Within transition-state theory on r2SCAN+rVV10, the reaction [C4H9S]* + SiH3(NiPr2) → NiPr2* + [C4H9S]SiH3 (SiH3(NiPr2) = (diisopropylamino)silane) at a full inhibitor layer of butanethiol (bound by BuSH → C4H9S* + ½ H2; 5.7 per nm²) on Ru(0001) (clean surface) (at a gas pressure of 10 Pa, in a 1.57 nm² simulation cell) (remark: not checked against measurements; from a constrained structure, not a true saddle; the final products' energy is unknown; with estimated vibrations) is found to have a log10 of the net rate per site in s⁻¹ at 150 °C, ignoring competing reactions of -71.9, a log10 of the net rate per site in s⁻¹ at 250 °C, ignoring competing reactions of -58.4 and a log10 of the net rate per site in s⁻¹ at 350 °C, ignoring competing reactions of -49.1.

The reaction N-H* + Hf(NMe2)4 → N-Hf(NMe2)3* + HNMe2 (Hf(NMe2)4 = tetrakis(dimethylamido)hafnium) at a full inhibitor layer of hexafluoroacetylacetone (enol) (bound by Hhfac + NH2* → C5HO2F6* + NH3; 1.7 per nm²), less one molecule per cell, on amorphous Si3N4 with 4.3 NH2 and 4.3 NH per nm² (1.16 nm² cell, gas at 10 Pa) was studied in transition-state theory on r2SCAN+rVV10 (remark: not checked against measurements; its edge-sharing tetrahedra may be unusually reactive; one patch of a glass that a learned potential made; the slab has a lower form; with estimated vibrations), where its log10 of the net rate per site in s⁻¹ at 150 °C, ignoring competing reactions equals 1.6, its log10 of the net rate per site in s⁻¹ at 250 °C, ignoring competing reactions equals 0.4 and its log10 of the net rate per site in s⁻¹ at 350 °C, ignoring competing reactions equals -0.4.

Within transition-state theory on optB88-vdW//r2SCAN+rVV10, the reaction C6H5S* + H* → PhSH at a full inhibitor layer of benzenethiol (bound by PhSH + OH* → C6H5S* + H2O; 4.2 per nm²) on amorphous HfO2 surface with an OH density of 6.7 nm⁻² (1.19 nm² surface unit cell) (remark: r2SCAN+rVV10 missed its lab check on layers' densities and losses; one patch of a glass that a learned potential made; the loss may only thin the layer) is found to have a log10 of the net rate per site in s⁻¹ at 150 °C, ignoring competing reactions of 2.6, a log10 of the net rate per site in s⁻¹ at 250 °C, ignoring competing reactions of 5.5, a log10 of the net rate per site in s⁻¹ at 350 °C, ignoring competing reactions of 7.5 and a log10 of the net rate per site in s⁻¹ at 450 °C, ignoring competing reactions of 8.9.

The reaction Ru(PhEt)(Et-chd) → Ru(PhEt)* + Et-chd (Ru(PhEt)(Et-chd) = (1-ethyl-1,4-cyclohexadiene)(ethylbenzene)ruthenium) at a full inhibitor layer of acetic acid (bound by AcOH + OH* → C2H3O2* + H2O; 3.4 per nm²) on amorphous SiO2 with 4.1 OH per nm² (1.45 nm² cell, gas at 10 Pa) was studied in transition-state theory on r2SCAN+rVV10 (remark: not checked against measurements; from a constrained structure, not a true saddle; one patch of a glass that a learned potential made; the constraint may raise the top; the slab has a lower form; the true top may be higher; with estimated vibrations), where its log10 of the net rate per site in s⁻¹ at 150 °C, ignoring competing reactions equals -30.5, its log10 of the net rate per site in s⁻¹ at 250 °C, ignoring competing reactions equals -25.1 and its log10 of the net rate per site in s⁻¹ at 350 °C, ignoring competing reactions equals -21.4.

Within transition-state theory on HSE06-D3(BJ)//r2SCAN+rVV10, the reaction [C5H7O2]* + Ru(tmm)(CO)3 → [C5H7O2]Ru(tmm)(CO)2* + CO (Ru(tmm)(CO)3 = tricarbonyl(trimethylenemethane)ruthenium) at a full inhibitor layer of acetylacetone (enol) (bound by Hacac + OH* → C5H7O2* + H2O; 3.0 per nm²), less one molecule per cell, on hydroxylated monoclinic ZrO2 (-111) surface with a bridging OH density of 4.5 nm⁻² (at a gas pressure of 10 Pa, in a 1.33 nm² simulation cell) (remark: not checked against measurements; from a constrained structure, not a true saddle; the reference layer relaxed to a lower form; with estimated vibrations) is found to have a log10 of the net rate per site in s⁻¹ at 150 °C, ignoring competing reactions of -20.8, a log10 of the net rate per site in s⁻¹ at 250 °C, ignoring competing reactions of -16.9 and a log10 of the net rate per site in s⁻¹ at 350 °C, ignoring competing reactions of -14.3.

The reaction MoOCl4 → MoOCl3* + Cl* (with one of the surface's O pulled off it and onto the Mo) on amorphous Ta2O5 surface with an OH density of 4.7 nm⁻² (at a gas pressure of 10 Pa, in a 1.27 nm² simulation cell) was studied in transition-state theory on HSE06-D3(BJ)//r2SCAN+rVV10 (remark: r2SCAN+rVV10 missed its lab check on sticking probabilities; a lower path may exist; includes a surface proton's move; one patch of a glass that a learned potential made; other bonds change too; the product can fall back, so it assumes a further step that takes 1 s; the slab has a lower form; with estimated vibrations), where its log10 of the net rate per site in s⁻¹ at 150 °C, ignoring competing reactions equals 4.1, its log10 of the net rate per site in s⁻¹ at 250 °C, ignoring competing reactions equals 3.5, its log10 of the net rate per site in s⁻¹ at 350 °C, ignoring competing reactions equals 2.8 and its log10 of the net rate per site in s⁻¹ at 450 °C, ignoring competing reactions equals 1.1.

The reaction MeSH → SMe* + H* (by S-H scission; MeSH = methanethiol) on Cu(111) (clean surface) (at a gas pressure of 10 Pa, in a 0.88 nm² simulation cell) was studied in transition-state theory on r2SCAN+rVV10 (remark: this method missed its lab check on sticking probabilities; assumes that the H is carried off), where its log10 of the net rate per site in s⁻¹ at 150 °C, ignoring competing reactions equals 4.6, its log10 of the net rate per site in s⁻¹ at 250 °C, ignoring competing reactions equals 4.5, its log10 of the net rate per site in s⁻¹ at 350 °C, ignoring competing reactions equals 4.4 and its log10 of the net rate per site in s⁻¹ at 450 °C, ignoring competing reactions equals 4.3.

The reaction [C2H5O]* + Ru(tmm)(CO)3 → [C2H5O]Ru(tmm)(CO)2* + CO (Ru(tmm)(CO)3 = tricarbonyl(trimethylenemethane)ruthenium) at a full inhibitor layer of ethanol (bound by EtOH → C2H5O* + ½ H2; 4.2 per nm²) on Pt(111) (clean surface) (at a gas pressure of 10 Pa, in a 1.67 nm² simulation cell) was studied in transition-state theory on rev-vdW-DF2//r2SCAN+rVV10 (remark: not checked against measurements; an unconfirmed saddle; the reference layer relaxed to a lower form; with estimated vibrations), where its log10 of the net rate per site in s⁻¹ at 150 °C, ignoring competing reactions equals -17.4, its log10 of the net rate per site in s⁻¹ at 250 °C, ignoring competing reactions equals -14.5 and its log10 of the net rate per site in s⁻¹ at 350 °C, ignoring competing reactions equals -12.4.

Within transition-state theory on rev-vdW-DF2//r2SCAN+rVV10, the reaction MoCl5 → MoCl4* + Cl* at a full inhibitor layer of butanal (bound by butanal → C4H7O* + ½ H2; 5.9 per nm²) on Mo(110) (clean surface) (at a gas pressure of 10 Pa, in a 1.54 nm² simulation cell) (remark: not checked against measurements; each molecule is taken to wait as the bound ion; from a constrained structure, not a true saddle; other bonds change too; the adsorbed precursor is ionized, so this holds only at about one per cell; the inhibitors move aside, over an unknown barrier; the product can fall back, so it assumes a further step that takes 1 s; the rate leaves out the wait in a deeper state, so may be far too fast; the top may be a constrained point on the way into the layer; with estimated vibrations) is found to have a log10 of the net rate per site in s⁻¹ at 250 °C, ignoring competing reactions of -4.6, a log10 of the net rate per site in s⁻¹ at 400 °C, ignoring competing reactions of -6.7 and a log10 of the net rate per site in s⁻¹ at 550 °C, ignoring competing reactions of -8.1.

The reaction [C2H6N]* + Hf(NEtMe)4 → NEtMe* + [C2H6N]Hf(NEtMe)3 (Hf(NEtMe)4 = tetrakis(ethylmethylamido)hafnium) at a full inhibitor layer of bis(dimethylamino)dimethylsilane (bound by SiMe2(NMe2)2 → SiC4H12N* + C2H6N*; 1.3 per nm²) on bare W(110) (1.48 nm² cell, gas at 10 Pa) was studied in transition-state theory on optB88-vdW//r2SCAN+rVV10 (remark: not checked against measurements; from a constrained structure, not a true saddle; the final products' energy is unknown; with estimated vibrations), where its log10 of the net rate per site in s⁻¹ at 150 °C, ignoring competing reactions equals -36.3, its log10 of the net rate per site in s⁻¹ at 250 °C, ignoring competing reactions equals -30.8 and its log10 of the net rate per site in s⁻¹ at 350 °C, ignoring competing reactions equals -27.0.

Within transition-state theory on rev-vdW-DF2//r2SCAN+rVV10, the reaction O-H* + Mo(NMe2)4 → O-Mo(NMe2)3* + HNMe2 (Mo(NMe2)4 = tetrakis(dimethylamido)molybdenum) on Cu2O(100) surface bearing 5.6 bridging OH groups per nm², representing the native oxide of copper (at a gas pressure of 10 Pa, in a 1.43 nm² simulation cell) (remark: this method missed its lab check on sticking probabilities) is found to have a log10 of the net rate per site in s⁻¹ at 150 °C, ignoring competing reactions of 1.7, a log10 of the net rate per site in s⁻¹ at 250 °C, ignoring competing reactions of 0.7, a log10 of the net rate per site in s⁻¹ at 350 °C, ignoring competing reactions of 0.0 and a log10 of the net rate per site in s⁻¹ at 450 °C, ignoring competing reactions of -0.4.

Within transition-state theory on rev-vdW-DF2//r2SCAN+rVV10, the reaction Ru(dmbd)(CO)3 → Ru(CO)3* + dmbd* (Ru(dmbd)(CO)3 = tricarbonyl(2,3-dimethylbutadiene)ruthenium) at a full inhibitor layer of acetylacetone (enol) (bound by Hacac → C5H7O2* + ½ H2; 3.4 per nm²) on clean TiN(100) (at a gas pressure of 10 Pa, in a 1.78 nm² simulation cell) (remark: not checked against measurements; from a constrained structure, not a true saddle; its electronic state is in doubt; the final products' energy is unknown; with estimated vibrations) is found to have a log10 of the net rate per site in s⁻¹ at 150 °C, ignoring competing reactions of -77.2, a log10 of the net rate per site in s⁻¹ at 250 °C, ignoring competing reactions of -63.1 and a log10 of the net rate per site in s⁻¹ at 350 °C, ignoring competing reactions of -53.5.

The reaction O-H* + Ru(EtCp)2 → O-Ru(EtCp)* + EtCpH (Ru(EtCp)2 = bis(ethylcyclopentadienyl)ruthenium) at a full inhibitor layer of (dimethylamino)trimethylsilane (bound by SiMe3(NMe2) + H* → SiC3H9* + C2H7N; 2.7 per nm²) on amorphous WO3 with 4.1 × 10¹⁴ OH/cm² (model of W native oxide) (at a gas pressure of 10 Pa, in a 1.46 nm² simulation cell) was studied in transition-state theory on HSE06-D3(BJ)//r2SCAN+rVV10 (remark: not checked against measurements; a higher saddle may lie on the way; an unconfirmed saddle; one patch of a glass that a learned potential made; with estimated vibrations), where its log10 of the net rate per site in s⁻¹ at 150 °C, ignoring competing reactions equals -40.3, its log10 of the net rate per site in s⁻¹ at 250 °C, ignoring competing reactions equals -32.8 and its log10 of the net rate per site in s⁻¹ at 350 °C, ignoring competing reactions equals -27.7.

The reaction C4H10O3P* → C4H9* + HO3P* at a full inhibitor layer of butylphosphonic acid (bound by BuPO3H2 → PC4H10O3* + H*; 3.8 per nm²) on bare C54-TiSi2(001) (1.57 nm² cell) was studied in transition-state theory on r2SCAN+rVV10 (remark: this method missed its lab check on layers' densities and losses; faster ways of decomposing weren't searched; the product can fall back, so it assumes a further step that takes 1 s; the products may lie far above their lowest places; the slab has a lower form; with estimated vibrations), where its log10 of the net rate per site in s⁻¹ at 150 °C, ignoring competing reactions equals -28.9, its log10 of the net rate per site in s⁻¹ at 250 °C, ignoring competing reactions equals -23.3, its log10 of the net rate per site in s⁻¹ at 350 °C, ignoring competing reactions equals -19.6 and its log10 of the net rate per site in s⁻¹ at 450 °C, ignoring competing reactions equals -16.9.

Within transition-state theory on rev-vdW-DF2//r2SCAN+rVV10, the reaction Ge-H* + SiH2Cl2 → Ge-Cl* + SiH3Cl on Si0.5Ge0.5(100)-(2×1):H (1 H per dimer atom) (at a gas pressure of 10 Pa, in a 1.22 nm² simulation cell) (remark: this method missed its lab check on sticking probabilities; one random arrangement of the alloy) is found to have a log10 of the net rate per site in s⁻¹ at 150 °C, ignoring competing reactions of -10.9, a log10 of the net rate per site in s⁻¹ at 250 °C, ignoring competing reactions of -8.7, a log10 of the net rate per site in s⁻¹ at 350 °C, ignoring competing reactions of -7.1 and a log10 of the net rate per site in s⁻¹ at 450 °C, ignoring competing reactions of -6.0.

The reaction W(CO)6 → W(CO)5* + CO at a full inhibitor layer of aniline (bound by aniline + OH* → C6H6N* + H2O; 4.5 per nm²) on amorphous Al2O3 with 7.2 OH per nm² (1.11 nm² cell, gas at 10 Pa) was studied in transition-state theory on r2SCAN+rVV10 (remark: not checked against measurements; from a constrained structure, not a true saddle; one patch of a glass that a learned potential made; the final products' energy is unknown; the slab has a lower form; with estimated vibrations), where its log10 of the net rate per site in s⁻¹ at 150 °C, ignoring competing reactions equals -83.4, its log10 of the net rate per site in s⁻¹ at 250 °C, ignoring competing reactions equals -67.6 and its log10 of the net rate per site in s⁻¹ at 350 °C, ignoring competing reactions equals -56.8.